Simulation summary

## CaRuP (space group P4/nmm), (101) surface, 10.4 Å film
HSE12 results
calculated VBM–CBM gap: 0.00 eV

## intermetallic Ti₄CuAl₃ (space group P3m1), In substituting for Al (In_Al) (next to 9 Al and 3 Cu), 1/12 substitution
GAM results
mean density of states in a window of roughly ±0.4 eV centred on E_F: 0.914 states/eV per atom

## intermetallic Zr₃CoNi₂Al₃ (space group P-62m)
GGA-PBEsol results
bulk modulus B_0: 150 GPa

## intermetallic Ni₇Al (100) (space group I4/mmm), 8.7 Å thick layer
EAM (force field) results
surface energy γ: 2.05 J/m^2

## pyrochlore O₇V₂Y₂, Pd substituting for vanadium (Pd_V), 1/8 substitution
HSE results
mean density of states in a window of roughly ±0.4 eV centred on E_F: 0.000 states/eV per atom
net magnetic moment of the simulation cell (spin only): 7 μB
maximum atom-resolved spin moment: 0.886 μB

## CN₃Nb₂Ta₂ (space group P-3m1)
WC results
mean density of states in a window of roughly ±0.4 eV centred on E_F: 0.381 states/eV per atom

## lanthanum vanadium oxide LaVO₄ (space group P4/nbm), (100) slab, 11.5 Å thick layer
HISS results
electron affinity (EA): 3.51 eV

## rhodium platinum boride RhPt₂B (space group Pmmn), (100) slab, 4.2 Å thick layer
HSE results
remark: doubtful: it includes the strain energy of another functional's geometry
surface energy γ: 2.27 J/m^2

## Al₃As₆BGa₂ (space group Pm), Si substituting for Ga (Si_Ga) (site 2 of 2), 1/4 substitution
HSE results
calculated largest spacing between adjacent energy levels near the Fermi level: 1.151 eV
calculated HOMO-LUMO energy gap ΔE_HL: 0.000 eV

## PbSn2Se2Te (space group P3m1), (11-20) surface, 6.5 Å film
HISS+SOC results
calculated VBM–CBM gap: 0.81 eV

## As₃Ga₈Sb₅ (space group Amm2), Se substituting for Sb (Se_Sb) (site 3 of 4), 1/10 substitution
HSE results
calculated largest spacing between adjacent energy levels near the Fermi level: 0.511 eV
calculated HOMO-LUMO energy gap ΔE_HL: 0.000 eV

## HgMg₇S₂Te₆ (space group Pm)
DFT-LDA results
remark: doubtful: it includes the strain energy of another functional's geometry
energy relative to the composition-weighted average of Mg₄STe₃ and Hg₄STe₃ in their R3m forms: -8.955 meV/atom

## lanthanum chromium sulfide LaCrS₃ (space group Pnma), (001) slab, 13.0 Å thick layer
HSE results
net magnetization: 0.60 μB per atom

## Zr4InGeN2 (space group P-6m2), neutral In vacancy, 32-atom cell, from the pure elements
HSE results
remark: doubtful: it includes the strain energy of another functional's geometry
formation energy: 2.74 eV

## rubidium copper oxide RbCuO₂ (space group Cmcm), (100) slab, 12.1 Å thick layer
HSE results
calculated VBM–CBM gap: 2.48 eV

## B₄ClF₁₉Ni₄ (space group C2)
vdW-DF-cx results
remark: not the ground state
maximum atom-resolved spin moment: 1.731 μB

## Ga2GeO5 (space group Cmcm), (010) surface, 9.8 Å film
HISS results
ionisation energy: 9.78 eV

## AsBiMg₂O₆ (space group Cmcm), P substituting for O (P_O) (3-fold site), with 4.17% phosphorus
HSE results
remark: doubtful
calculated largest spacing between adjacent energy levels near the Fermi level: 1.957 eV

## intermetallic Co₃Ni₅ (space group Cmmm)
WC results
net magnetization: 1.03 μB per atom

## GeSi (space group R3), neutral H interstitial (Hᵢ), supercell of 48 atoms, under silicon-rich conditions
DFT-LDA results
remark: doubtful: it includes the strain energy of another functional's geometry
formation energy: 0.89 eV

## tin platinum sulfide Sn₃Pt₂S₁₀ (space group C2/m), 2D sheet, layer number N = 1
r²SCAN+D3(BJ) results
electron affinity (EA): 4.67 eV

## intermetallic La₂Au₇Al₃ (space group P2/m), Si substituting for Al (Si_Al) (next to 2 Al and 6 Au), 1/6 substitution
vdW-DF-C09 results
remark: doubtful: it includes the strain energy of another functional's geometry
substitution energy E_sub: 0.58 eV

## platinum gold telluride Pt₂AuTe₃ (space group P-3m1)
r²SCAN results
mean density of states in a window of roughly ±0.4 eV centred on E_F: 0.379 states/eV per atom

## SrCaPdGa (space group Amm2)
r²SCAN+SOC results
mean density of states in a window of roughly ±0.2 eV centred on E_F: 0.562 states/eV per atom
Fermi velocity averaged over the Fermi surface: 4.934 10⁵ m/s

## Ca2YGa6 (space group P6/mmm), (10-10) surface, 19.0 Å film
r²SCAN results
calculated VBM–CBM gap: 0.00 eV

## FeIr4 (space group C2/m), Al substituting for Fe, 1 in 6
MACE-MPA-0 (machine-learned potential) results
substitution energy E_sub: -1.07 eV

## delta-CW
HSE12 results
mean density of states in a window of roughly ±0.4 eV centred on E_F: 0.080 states/eV per atom

## copper silicide Cu₃Si (space group Pm-3m), (311) slab, 9.7 Å thick layer
BEEF-vdW results
remark: doubtful
mean density of states in a window of roughly ±0.2 eV centred on E_F: 0.334 states/eV per atom

## intermetallic CoPt₂Pd (11-20) (space group R-3m), 8.1 Å thick layer
HSE12 results
work function φ: 4.71 eV

## MgPb2S3 (space group Immm), (100) surface, 7.9 Å film
DFT-LDA results
calculated VBM–CBM gap: 1.57 eV

## intermetallic BaScAu (space group P4/nmm), Lu substituting for Sc (Lu_Sc), 1/8 substitution
GGA-PBEsol results
substitution energy E_sub: -0.02 eV

## lanthanum ruthenium nitride La₂RuN₃ (space group Immm), neutral vacant N site (Va_N) (next to 2 Ru), 30-atom cell, μ_i = μ_i(pure element)
r²SCAN+SOC results
remark: doubtful: it includes the strain energy of another functional's geometry
formation energy: 1.43 eV